DFT results

compound  system  functional  remark  result
the aqueous oxidation of the Si-Si bond of SiH(OH)-SiH2 in the ring SiH(OH)(SiH2)4 (a cluster model of amorphous silicon) by H2O2  3 further explicit waters, etchant at 1 mol/L, multistep oxidation  r2SCAN-D4/SMD//B3LYP-D4  this method missed its lab check; the change with temperature is unreliable  log10 of the Eyring rate per bond in s⁻¹ (80 °C, 1 mol/L of etchant) 3.2
aqueous cleavage of the Si-C bond of Si(OH)3-C2H5 (a cluster model of a low-k film, as made or after a plasma) by F⁻  3 additional explicit water molecules, 1 M etchant, associative mechanism  DLPNO-CCSD(T)/CBS//B3LYP-D4 plus ωB97M-V/SMD solvation  this method missed its lab check; the change with temperature is unreliable  log10 of the Eyring rate per bond in s⁻¹ (80 °C, 1 mol/L of etchant) -14.3
the aqueous cleavage of the Si-O bond of SiH(SiH3)2-OH (a cluster model of silicon) by F⁻  3 further explicit waters, etchant at 1 mol/L, associative path  DLPNO-CCSD(T)/CBS//B3LYP-D4 plus ωB97M-V/SMD solvation  this method missed its lab check; the change with temperature is unreliable  log10 of the Eyring rate per bond in s⁻¹ (80 °C, 1 mol/L of etchant) -2.5
cleavage of the Si–Ge bond by HF in water for the Si(GeH3)(OH)2-GeH3 cluster model of SiGe  3 additional explicit water molecules, 1 M etchant, associative mechanism  ωB97M-V/C-PCM//B3LYP-D4  this method missed its lab check; the change with temperature is unreliable; ωB97M-V's barriers for Ge and SiGe are far above those from measured etch rates  log10 of the Eyring rate per bond in s⁻¹ (80 °C, 1 mol/L of etchant) 2.1
cleavage of the Si–Si bond in the Si cluster model Si(OH)3-SiH3 by aqueous HF2⁻  no further explicit waters, etchant at 1 mol/L, associative path  PBE0-D3(BJ)/SMD//B3LYP-D4  this method missed its lab check; the change with temperature is unreliable; B3LYP-D4 and ωB97M-V disagree, so the saddle may be misplaced; with so few waters the separated reactants lie too high, so the etchant seems too reactive  log10 of the Eyring rate per bond in s⁻¹ (80 °C, 1 mol/L of etchant) 5.4
aqueous Si–N bond cleavage in Si(NH2)3-NHSiH3 (Si3N4 cluster model) by H2O with the assistance of HF  3 additional explicit water molecules, 1 M etchant, associative mechanism  r2SCAN-D4/SMD//B3LYP-D4  this method missed its lab check; the change with temperature is unreliable; ωB97M-V's Si-N barriers are far below those from measured etch rates  log10 of the Eyring rate per bond in s⁻¹ (80 °C, 1 mol/L of etchant) 7.8
the aqueous cleavage of the In-O bond of In(OH)2(H2O)-OGa(OH)2(H2O) (a cluster model of an oxide of In, Ga, Zn or Sn, such as IGZO or ITO) by HF with H3O⁺  3 further explicit waters, etchant at 1 mol/L, its parts already together, a path on which the metal first binds the new group  ωB97M-V/C-PCM//B3LYP-D4  this method missed its lab check; the change with temperature is unreliable; the metal has fewer neighbors than in many solids, so may react far more easily than its film; the metal may hold too few waters; ωB97M-V's barriers on metals are below measured ones; forms with a further bridge, which can be much lower, were left out  log10 of the Eyring rate per bond in s⁻¹ (80 °C, 1 mol/L of preassociated etchant) 3.2
the aqueous cleavage of the Si-O bond of Si(OH)2F-OSi(OH)3 (a cluster model of SiO2) by OH⁻  no further explicit waters, etchant at 1 mol/L, associative path  LC-ωPBE-D3(BJ)/SMD//B3LYP-D4  this method missed its lab check; the change with temperature is unreliable; with so few waters the separated reactants lie too high, so the etchant seems too reactive  log10 of the Eyring rate per bond in s⁻¹ (80 °C, 1 mol/L of etchant) 6.7
hydrolysis of the Si–H bond of the silicon cluster model Si(SiH3)F2-H in water  +3 explicit H2O, pure H2O, associative  r2SCAN-D4/SMD//B3LYP-D4  this method missed its lab check; the change with temperature is unreliable  log10 of the Eyring rate per bond in s⁻¹ (80 °C, in pure water) 5.8; log10 of the Eyring rate per bond in s⁻¹ (160 °C, in pure water) 5.7
cleavage of the Sn–O bond by H2SO4 in water for the Sn(OH)3-OSn(OH)3 cluster model of SnO2  via initial addition of the incoming ligand to the metal, 1 M etchant as a preformed complex, 3 added explicit waters  LC-ωPBE-D3(BJ)/SMD//B3LYP-D4  this method missed its lab check; the change with temperature is unreliable; the metal has fewer neighbors than in many solids, so may react far more easily than its film; the metal may hold too few waters; ωB97M-V's barriers on metals are below measured ones; forms with a further bridge, which can be much lower, were left out  log10 of the Eyring rate per bond in s⁻¹ (80 °C, 1 mol/L of preassociated etchant) 5.0; log10 of the Eyring rate per bond in s⁻¹ (160 °C, 1 mol/L of preassociated etchant) 6.5
aqueous-phase Si–C scission by OH⁻ in the Si(OH)F2-CH2SiH3 cluster model of SiC or SiCO  3 additional explicit water molecules, 1 M etchant, associative mechanism  DLPNO-CCSD(T)/CBS//B3LYP-D4 plus ωB97M-V/SMD solvation  this method missed its lab check; the change with temperature is unreliable  log10 of the Eyring rate per bond in s⁻¹ (80 °C, 1 mol/L of etchant) -6.1
Si–O bond cleavage by aqueous HF2⁻ in the low-k organosilicate cluster model Si(OSiH3)(CH3)2-OSiH3  3 additional explicit water molecules, 1 M etchant, associative mechanism  LC-ωPBE-D3(BJ)/SMD//B3LYP-D4  this method missed its lab check; the change with temperature is unreliable  log10 of the Eyring rate per bond in s⁻¹ (80 °C, 1 mol/L of etchant) -1.8